Computed values

* quaternary Heusler AlNiCoMn: RPA@PBEsol (remark: doubtful: it includes the strain energy of another functional's geometry) E_f -0.4 eV/atom
* Ca3Ag2Cu (Cmmm): DFT-HSE06 calculated energy gap 0.0 eV
* SnIr (Cmcm, no. 63): DFT-PBEsol density ρ 13.45 g/cm^3, mean nearest-neighbour (NN) spacing 2.691 Å, unit-cell edge length a 3.993 Å, lattice parameter b 6.878 Å, c lattice constant 5.592 Å, ⟨d⟩ from the Sn site to its 8 NNs 2.920 Å
* SrLiP (R-3m, no. 166): SOGGA electron effective mass 0.23 mₑ
* CrPbF6 (R-3, no. 148), cell parameters taken from PbMoF6: DFT-r2SCAN (remark: doubtful: it relaxed to a cell whose proportions differ from the given one's by over 8%; without LO-TO splitting) maximum zone-center phonon frequency (no LO-TO splitting) 570 cm⁻¹
* Cu2BeI4 (I-42m, no. 121): DFT-PBEsol bulk elastic modulus 28 GPa
* Sn2CaSe3 (P-3m1, no. 164): DFT-PBEsol volume 26 A^3/atom
* InSiTe2S (C2, no. 5), at 2 gigapascals: DFT (LDA) calculated direct gap E_g,dir 0.756 eV